- Sr3HfTi2O9 (space group P4/mmm), (110) plane strained biaxially by -0.8%: PBEsol V/N 12.4 Å^3/atom
- HfTa2TiO8 (space group Cmmm): PBE V/N 11.9 Å^3/atom
- In6CrO12 (space group R-3): PBEsol V/N 11.9 Å^3/atom
- MnFeNi2 (space group Pmmm), -0.75% biaxial strain in the (010) plane: PBEsol V/N 10.7 Å^3/atom
- GaAlP2 (space group R3m): MACE-MPA-0 (machine-learned potential) V/N 20.8 Å^3/atom
- HfWO4 (space group Cmmm), -0.5% biaxial strain in the (001) plane: BLYP V/N 12.5 Å^3/atom
- CuInHf2O6 (space group P4/mmm): SevenNet-l3i5 (machine-learned potential) V/N 13.5 Å^3/atom
- CdHgSe2 (space group P-4m2): PET-OMAD-S (machine-learned potential) V/N 28.5 Å^3/atom